Relaxed structures from a DFT study of Se on As's site at the As core of the Lomer edge dislocation in GaAs (F-43m)

They can include metastable forms and reference structures, such as a clean host or a free molecule. Learned potentials proposed many of the starting structures, and made any amorphous part.

The defect in the dipole's cell (As279Ga280Se, charge -1), relaxed in r2SCAN:
560
Lattice="19.9079 -20.1493 -2.0116 19.9108 20.1493 1.9971 0 0 16.0337" pbc="T T T"
Ga 19.998 -17.993 -0.014
As 22.082 -16.555 -0.011
As 18.121 -16.503 -0.01
Ga 24.441 -12.274 -0.01
Ga 20.45 -12.247 -0.009
Ga 16.555 -12.142 -0.008
Ga 12.63 -12.003 -0.004
As 26.515 -10.87 -0.011
As 18.539 -10.754 -0.008
As 22.459 -10.809 -0.01
As 10.613 -10.697 -0.003
As 14.635 -10.695 -0.007
Ga 8.634 -6.691 -0.003
Ga 12.594 -6.689 -0.006
Ga 16.491 -6.578 -0.008
Ga 20.359 -6.481 -0.012
Ga 24.367 -6.47 -0.015
Ga 28.463 -6.352 -0.007
Ga 32.574 -6.345 -0.005
As 10.613 -5.373 -0.005
As 6.73 -5.237 -0.005
As 14.498 -5.237 -0.007
As 18.343 -5.047 -0.009
As 22.303 -5.033 -0.013
As 26.335 -4.975 -0.013
As 34.698 -4.956 -0.006
As 30.518 -4.814 0.008
Ga 9.399 -1.246 -0.005
Ga 11.832 -1.246 -0.005
Ga 5.564 -0.828 -0.002
Ga 15.667 -0.826 -0.006
Ga 1.559 -0.745 0
Ga 19.675 -0.743 -0.005
Ga 23.714 -0.695 0
Ga 37.346 -0.696 -0.007
Ga 27.815 -0.623 0.007
Ga 33.257 -0.613 0.003
As 19.673 -19.391 1.997
Ga 18.316 -15.09 1.997
Ga 22.281 -15.133 1.996
As 20.349 -13.667 1.996
As 24.363 -13.727 1.995
As 16.498 -13.514 1.998
Ga 10.614 -9.353 2
Ga 18.532 -9.363 1.997
Ga 22.454 -9.365 1.995
Ga 26.5 -9.378 1.994
Ga 30.521 -9.379 1.994
Ga 14.622 -9.349 1.998
As 8.607 -8.033 2.001
As 12.62 -8.031 1.999
As 16.572 -7.945 1.998
As 20.467 -7.901 1.996
As 24.457 -7.925 1.994
As 28.507 -7.856 1.994
Ga 10.614 -4.04 1.999
Ga 6.849 -3.877 1.999
Ga 14.38 -3.876 1.998
Ga 18.142 -3.634 1.995
Ga 22.103 -3.602 1.99
Ga 26.189 -3.518 1.987
Ga 34.84 -3.492 1.997
Ga 30.466 -3.298 2.02
As 8.79 -2.521 1.998
As 12.437 -2.522 1.999
As 5.133 -2.219 2.004
As 16.095 -2.218 1.999
As 20.02 -2.15 2
As 24.012 -2.118 2.002
As 37.034 -2.116 1.996
As 28.134 -1.994 2.035
As 32.868 -1.966 2.033
Ga 8.199 1.913 2
Ga 13.033 1.914 1.997
Ga 4.085 2.102 2
Ga 17.148 2.104 1.994
Ga 21.148 2.156 1.991
Ga 25.077 2.224 2
Ga 35.98 2.216 1.985
Ga 32.343 2.737 1.953
As 10.615 3.118 1.998
As 6.263 3.475 2.001
As 14.968 3.476 1.997
As 19.06 3.595 1.995
As 23.022 3.65 1.992
As 26.77 3.903 1.996
As 34.36 3.97 1.967
As 30.481 4.179 2.042
Ga 8.604 7.734 2
Ga 12.628 7.735 1.999
Ga 16.698 7.877 1.998
Ga 20.691 7.902 1.996
Ga 24.592 7.992 1.996
Ga 28.51 8.14 2.001
As 10.615 9.263 2.001
As 14.623 9.283 1.999
As 18.68 9.343 1.997
As 22.608 9.387 1.995
As 26.505 9.45 1.996
Ga 24.648 13.57 1.993
Ga 16.763 13.692 2
Ga 20.781 13.664 1.994
As 18.836 15.117 1.993
As 22.795 15.101 1.995
Ga 28.742 2.541 2.148
Ga 19.998 -17.993 4.009
As 22.082 -16.554 4.003
As 18.121 -16.502 4.005
Ga 24.441 -12.273 4
Ga 20.45 -12.247 4.002
Ga 16.555 -12.142 4.004
Ga 12.63 -12.003 4.003
As 26.515 -10.869 3.999
As 18.539 -10.754 4.003
As 22.458 -10.808 4
As 10.613 -10.696 4.003
As 14.635 -10.695 4.003
Ga 8.634 -6.691 4.005
Ga 12.594 -6.689 4.003
Ga 16.49 -6.577 4.003
Ga 20.359 -6.479 4.001
Ga 24.366 -6.466 3.999
Ga 28.453 -6.354 3.998
Ga 32.578 -6.347 3.997
As 10.613 -5.372 4.004
As 6.73 -5.236 4.005
As 14.497 -5.236 4.004
As 18.342 -5.045 4.002
As 22.302 -5.028 4
As 26.331 -4.969 3.998
As 34.702 -4.958 3.996
As 30.512 -4.827 3.997
Ga 9.4 -1.252 4.005
Ga 11.827 -1.252 4.005
Ga 5.591 -0.829 4.007
Ga 15.637 -0.827 4.002
Ga 1.624 -0.748 4.008
Ga 19.604 -0.745 4.002
Ga 23.552 -0.705 4
Ga 37.506 -0.714 3.994
Ga 33.547 -0.567 3.996
Ga 27.536 -0.517 3.999
As 7.773 0.532 4.006
As 13.454 0.532 4.003
As 3.733 0.699 4.008
As 17.493 0.701 4.001
As 21.463 0.756 4.001
As 25.373 0.816 4
As 35.676 0.807 3.995
As 29.22 1.099 3.997
Se 32.24 1.434 3.997
Ga 10.616 4.645 4.005
Ga 6.417 4.919 4.006
Ga 14.816 4.919 4.003
Ga 18.862 5.017 4.002
Ga 22.828 5.059 4
Ga 26.666 5.27 3.998
Ga 34.396 5.309 3.997
Ga 30.534 5.539 3.998
As 8.587 6.229 4.005
As 12.643 6.229 4.004
As 16.776 6.424 4.003
As 20.793 6.483 4.001
As 24.66 6.617 3.999
As 28.516 6.8 3.998
As 32.537 6.814 3.997
Ga 14.635 10.775 4.004
Ga 18.683 10.787 4.002
Ga 22.611 10.779 4
Ga 26.516 10.796 3.999
As 16.677 12.231 4.004
As 20.674 12.245 4.001
As 24.567 12.202 3.999
As 12.626 12.298 4.006
Ga 19.036 16.544 3.996
Ga 22.997 16.513 3.999
As 21.119 17.999 4.003
Ga 28.742 2.541 5.846
As 19.578 -19.401 6.005
Ga 18.314 -15.09 6.01
Ga 22.279 -15.133 6.008
As 20.347 -13.668 6.008
As 24.361 -13.727 6.006
As 16.506 -13.503 6.019
Ga 10.613 -9.353 6.006
Ga 18.53 -9.364 6.008
Ga 22.453 -9.364 6.005
Ga 26.5 -9.378 6.004
Ga 30.521 -9.379 6.001
Ga 14.622 -9.349 6.008
As 8.607 -8.033 6.009
As 12.619 -8.032 6.007
As 16.571 -7.945 6.008
As 20.466 -7.901 6.006
As 24.457 -7.925 6.004
As 28.507 -7.856 6.002
Ga 10.613 -4.04 6.01
Ga 6.849 -3.878 6.012
Ga 14.38 -3.876 6.01
Ga 18.141 -3.634 6.008
Ga 22.103 -3.602 6.01
Ga 26.188 -3.518 6.009
Ga 34.839 -3.491 5.995
Ga 30.466 -3.298 5.974
As 8.79 -2.521 6.01
As 12.436 -2.522 6.01
As 5.134 -2.22 6.011
As 16.094 -2.218 6.005
As 20.019 -2.15 6.003
As 24.012 -2.118 5.997
As 37.034 -2.115 5.993
As 28.133 -1.995 5.961
As 32.867 -1.965 5.96
Ga 8.199 1.913 6.012
Ga 13.033 1.914 6.009
Ga 4.085 2.103 6.016
Ga 17.148 2.105 6.009
Ga 21.148 2.157 6.01
Ga 25.076 2.225 6
Ga 35.979 2.217 6.006
Ga 32.342 2.738 6.041
As 10.615 3.118 6.011
As 6.262 3.475 6.012
As 14.968 3.476 6.009
As 19.06 3.595 6.009
As 23.021 3.65 6.01
As 26.77 3.903 6.001
As 34.359 3.97 6.026
As 30.481 4.18 5.954
Ga 8.603 7.735 6.01
Ga 12.628 7.735 6.009
Ga 16.698 7.877 6.008
Ga 20.691 7.902 6.006
Ga 24.592 7.992 6.002
Ga 28.509 8.14 5.995
As 10.615 9.263 6.009
As 14.623 9.283 6.008
As 18.68 9.343 6.007
As 22.608 9.387 6.004
As 26.505 9.45 6.002
Ga 24.649 13.571 6.004
Ga 16.766 13.692 6.008
Ga 20.78 13.667 6.006
As 18.836 15.121 6.006
As 22.796 15.103 6.005
Ga 19.962 -18.001 8.01
As 22.057 -16.562 8.009
As 18.084 -16.511 8.009
Ga 24.44 -12.274 8.01
Ga 20.447 -12.247 8.012
Ga 16.555 -12.137 8.022
Ga 12.62 -12.013 7.999
As 26.514 -10.87 8.008
As 18.539 -10.751 8.016
As 22.457 -10.809 8.01
As 10.612 -10.695 8.01
As 14.627 -10.702 8.008
Ga 8.634 -6.693 8.015
Ga 12.592 -6.69 8.013
Ga 16.489 -6.579 8.015
Ga 20.359 -6.479 8.011
Ga 24.367 -6.469 8.012
Ga 28.463 -6.351 8.002
Ga 32.574 -6.344 7.998
As 10.612 -5.373 8.014
As 6.731 -5.238 8.016
As 14.496 -5.237 8.014
As 18.341 -5.047 8.012
As 22.303 -5.031 8.012
As 26.335 -4.975 8.01
As 34.698 -4.955 7.998
As 30.518 -4.813 7.986
Ga 9.399 -1.246 8.014
Ga 11.831 -1.246 8.014
Ga 5.564 -0.828 8.015
Ga 15.666 -0.826 8.01
Ga 1.559 -0.745 8.015
Ga 19.675 -0.743 8.007
Ga 23.714 -0.695 8
Ga 37.346 -0.695 7.997
Ga 27.814 -0.623 7.989
Ga 33.256 -0.612 7.99
As 7.758 0.529 8.015
As 13.471 0.529 8.011
As 3.694 0.695 8.016
As 17.537 0.697 8.009
As 21.565 0.748 8.007
As 25.604 0.822 7.997
As 35.456 0.824 8
As 29.271 1.347 7.967
As 31.765 1.332 7.981
Ga 10.616 4.646 8.015
Ga 6.415 4.919 8.017
Ga 14.817 4.919 8.014
Ga 18.864 5.016 8.013
Ga 22.829 5.058 8.012
Ga 26.67 5.278 7.99
Ga 34.409 5.325 8.026
Ga 30.517 5.506 7.951
As 8.587 6.229 8.015
As 12.645 6.229 8.014
As 16.778 6.424 8.013
As 20.795 6.483 8.013
As 24.659 6.617 8.007
As 28.521 6.8 7.994
As 32.522 6.796 7.992
Ga 14.635 10.775 8.012
Ga 18.683 10.788 8.012
Ga 22.612 10.779 8.009
Ga 26.517 10.796 8.006
As 16.677 12.231 8.012
As 20.675 12.245 8.011
As 24.568 12.202 8.008
As 12.626 12.298 8.011
Ga 19.036 16.545 8.016
Ga 22.997 16.513 8.012
As 21.119 17.999 8.007
As 19.566 -19.403 10.014
Ga 18.299 -15.097 10.014
Ga 22.268 -15.138 10.013
As 20.335 -13.674 10.013
As 24.355 -13.73 10.012
As 16.476 -13.528 10.015
Ga 10.613 -9.357 10.018
Ga 14.614 -9.358 10.016
Ga 18.534 -9.357 10.016
Ga 22.454 -9.365 10.014
Ga 26.503 -9.377 10.01
Ga 30.523 -9.378 10.008
As 8.608 -8.035 10.019
As 12.617 -8.033 10.017
As 16.566 -7.952 10.017
As 20.47 -7.897 10.016
As 24.458 -7.927 10.015
As 28.511 -7.854 10.007
Ga 10.614 -4.039 10.017
Ga 6.847 -3.875 10.019
Ga 14.383 -3.873 10.017
Ga 18.153 -3.63 10.014
Ga 22.124 -3.593 10.012
Ga 26.213 -3.514 10.009
Ga 34.83 -3.506 10.006
Ga 30.513 -3.342 10.005
As 8.791 -2.52 10.018
As 12.438 -2.521 10.018
As 5.127 -2.22 10.019
As 16.103 -2.219 10.014
As 20.038 -2.149 10.013
As 24.048 -2.113 10.009
As 37.002 -2.112 10.004
As 28.212 -2.017 10.006
As 32.831 -2.01 10.001
Ga 8.189 1.911 10.019
Ga 13.044 1.912 10.016
Ga 4.065 2.099 10.021
Ga 17.169 2.1 10.014
Ga 21.181 2.147 10.012
Ga 25.123 2.199 10.005
Ga 35.933 2.206 10.008
Ga 28.793 2.659 9.988
Ga 32.253 2.67 9.992
As 10.616 3.115 10.018
As 6.25 3.472 10.019
As 14.982 3.473 10.016
As 19.084 3.588 10.014
As 23.059 3.636 10.012
As 26.77 3.919 10.006
As 34.282 3.922 10.008
As 30.52 4.265 9.999
Ga 8.603 7.735 10.019
Ga 12.628 7.736 10.018
Ga 16.7 7.877 10.017
Ga 20.693 7.902 10.016
Ga 24.594 7.992 10.01
Ga 28.515 8.136 10
As 10.615 9.263 10.017
As 14.624 9.283 10.017
As 18.681 9.343 10.017
As 22.61 9.387 10.014
As 26.509 9.446 10.008
Ga 24.65 13.568 10.014
Ga 16.763 13.693 10.014
Ga 20.781 13.665 10.017
As 18.836 15.117 10.019
As 22.796 15.1 10.015
Ga 19.962 -18.002 12.018
As 22.057 -16.562 12.017
As 18.084 -16.511 12.018
Ga 24.441 -12.274 12.014
Ga 20.447 -12.249 12.015
Ga 16.555 -12.139 12.008
Ga 12.62 -12.014 12.033
As 26.516 -10.869 12.014
As 18.539 -10.753 12.013
As 22.456 -10.812 12.015
As 10.612 -10.697 12.024
As 14.626 -10.703 12.023
Ga 8.634 -6.691 12.022
Ga 12.594 -6.689 12.02
Ga 16.491 -6.576 12.018
Ga 20.365 -6.474 12.018
Ga 24.374 -6.462 12.016
Ga 28.466 -6.359 12.014
Ga 32.578 -6.356 12.013
As 10.613 -5.373 12.021
As 6.73 -5.237 12.022
As 14.498 -5.236 12.02
As 18.346 -5.045 12.017
As 22.312 -5.024 12.017
As 26.348 -4.967 12.015
As 34.695 -4.96 12.013
As 30.523 -4.835 12.014
Ga 9.399 -1.245 12.021
Ga 11.832 -1.244 12.021
Ga 5.559 -0.827 12.024
Ga 15.672 -0.825 12.019
Ga 1.549 -0.744 12.025
Ga 19.684 -0.744 12.018
Ga 23.723 -0.698 12.016
Ga 37.331 -0.696 12.012
Ga 27.817 -0.621 12.015
Ga 33.232 -0.616 12.013
As 7.755 0.528 12.023
As 13.475 0.528 12.02
As 3.687 0.694 12.025
As 17.544 0.695 12.018
As 21.576 0.746 12.017
As 25.615 0.817 12.017
As 35.438 0.818 12.012
As 29.281 1.342 12.014
As 31.768 1.345 12.013
Ga 10.616 4.644 12.021
Ga 6.41 4.917 12.023
Ga 14.822 4.918 12.02
Ga 18.874 5.012 12.018
Ga 22.843 5.048 12.018
Ga 26.679 5.282 12.015
Ga 34.371 5.29 12.013
Ga 30.524 5.553 12.014
As 8.585 6.227 12.022
As 12.647 6.228 12.021
As 16.785 6.421 12.02
As 20.805 6.476 12.018
As 24.665 6.616 12.016
As 28.515 6.816 12.015
As 32.531 6.818 12.013
Ga 14.634 10.777 12.019
Ga 18.682 10.79 12.019
Ga 22.613 10.778 12.018
Ga 26.522 10.788 12.017
As 16.676 12.233 12.019
As 20.675 12.244 12.02
As 24.572 12.197 12.017
As 12.626 12.301 12.016
Ga 22.988 16.517 12.018
Ga 19.018 16.555 12.019
As 21.104 17.999 12.017
As 19.579 -19.401 14.023
Ga 18.314 -15.091 14.018
Ga 22.279 -15.133 14.017
As 20.347 -13.669 14.019
As 24.362 -13.727 14.018
As 16.506 -13.504 14.011
Ga 10.614 -9.353 14.028
Ga 18.53 -9.365 14.02
Ga 22.454 -9.366 14.017
Ga 26.503 -9.378 14.019
Ga 30.523 -9.379 14.019
Ga 14.622 -9.35 14.022
As 8.607 -8.033 14.027
As 12.62 -8.032 14.024
As 16.572 -7.946 14.021
As 20.467 -7.903 14.018
As 24.458 -7.927 14.016
As 28.511 -7.855 14.021
Ga 10.614 -4.039 14.025
Ga 6.847 -3.875 14.026
Ga 14.384 -3.873 14.024
Ga 18.153 -3.631 14.021
Ga 22.124 -3.593 14.022
Ga 26.213 -3.514 14.021
Ga 34.83 -3.506 14.02
Ga 30.513 -3.343 14.023
As 8.791 -2.52 14.025
As 12.438 -2.521 14.025
As 5.127 -2.22 14.028
As 16.103 -2.219 14.023
As 20.037 -2.15 14.023
As 24.048 -2.113 14.025
As 37.002 -2.112 14.019
As 28.212 -2.017 14.024
As 32.83 -2.01 14.025
Ga 8.189 1.911 14.027
Ga 13.044 1.912 14.024
Ga 4.066 2.099 14.028
Ga 17.169 2.1 14.022
Ga 21.181 2.147 14.022
Ga 25.123 2.199 14.028
Ga 35.933 2.206 14.015
Ga 28.794 2.659 14.041
Ga 32.253 2.67 14.035
As 10.616 3.115 14.025
As 6.25 3.472 14.027
As 14.982 3.473 14.024
As 19.084 3.588 14.023
As 23.059 3.636 14.023
As 26.77 3.919 14.024
As 34.283 3.923 14.019
As 30.52 4.265 14.03
Ga 8.604 7.735 14.025
Ga 12.629 7.736 14.024
Ga 16.698 7.878 14.022
Ga 20.692 7.902 14.019
Ga 24.595 7.99 14.022
Ga 28.515 8.135 14.03
As 10.616 9.264 14.025
As 14.623 9.285 14.023
As 18.681 9.343 14.022
As 22.61 9.384 14.02
As 26.509 9.445 14.024
Ga 24.648 13.57 14.019
Ga 16.763 13.693 14.024
Ga 20.777 13.67 14.022
As 18.83 15.124 14.023
As 22.794 15.102 14.021
As 7.758 0.529 16.031
As 13.472 0.53 16.028
As 3.694 0.695 16.033
As 17.537 0.697 16.027
As 21.565 0.748 16.028
As 25.605 0.822 16.037
As 35.456 0.824 16.023
As 31.766 1.332 16.046
Ga 10.616 4.646 16.027
Ga 6.416 4.918 16.029
Ga 14.817 4.92 16.026
Ga 18.864 5.017 16.024
Ga 22.829 5.057 16.023
Ga 26.671 5.278 16.04
Ga 34.409 5.324 16.001
As 8.587 6.229 16.029
As 12.645 6.23 16.027
As 16.778 6.424 16.026
As 20.794 6.482 16.023
As 24.659 6.617 16.025
As 28.521 6.799 16.036
As 32.522 6.795 16.035
Ga 14.634 10.776 16.03
Ga 18.682 10.788 16.027
Ga 22.612 10.777 16.023
Ga 26.517 10.795 16.025
As 16.676 12.232 16.028
As 20.674 12.243 16.024
As 24.568 12.201 16.023
As 12.626 12.3 16.034
Ga 22.988 16.516 16.025
Ga 19.018 16.555 16.027
As 21.104 17.999 16.026
As 29.271 1.346 16.061
Ga 30.518 5.506 16.078
